DFT results

When a (11-20)-oriented slab of KO$_{3}$Br (approximately 12 Å thick, with Se on the outermost O sites) is calculated with optB88-vdW, the electron affinity χ is 3.78 eV.